With r2SCAN+rVV10, we obtain for monoclinic NaCa₆LaCd₇As₆Se₆ (#6) a cell volume per atom of 25.4 A^3/atom.
With r2SCAN meta-GGA, we obtain for Zn3OF4 (P-4m2) a r2SCAN-calculated ε_inf of 2.43.
With r2SCAN meta-GGA, we obtain for rhombohedral ScIn₂O₂ (#166) a mass density of 5.95 g cm⁻³, an atomisation energy per atom of 5.08 eV atom⁻¹ and a N(EF) of 0.153 per eV per atom.
Calculations on orthorhombic KCuCO₃ (#73) with r2SCAN meta-GGA yield a cell volume per atom of 13.4 A^3/atom.
Calculations on orthorhombic CsCuZrSe₂S (#63) with r2SCAN meta-GGA yield a shear elastic modulus of 26 GPa and a Young's modulus of 63 GPa.
Calculations on the (0001) surface of SrSn2As2 (R-3m) with r2SCAN+rVV10 yield an ionisation energy of 3.97 eV.
Calculations on tetragonal SrCu₂O₄ (#128) with HSE06 hybrid DFT yield a cell volume per atom of 14.1 A^3/atom.
With r2SCAN+rVV10, we obtain for cubic TlPaO₃ (#221) (face: (0 0 1)) a γ_(001) for the most stable termination of 0.99 J m-2.